Simulation summary

With DFT (PBEsol), we obtain for Ta4HfC5 (No. 12) a formation energy of -0.76 eV/atom.
Calculations on HfTiSi2 (No. 31) (ε = +2% along [100], all other strain components zero) with DFT (PBEsol) yield a density of states within about 0.2 eV of the Fermi level of 0.268 states/eV per atom, an energy relative to the unstrained cell of 4.917 meV/atom and a uniaxial stress, positive in tension of 5.179 GPa.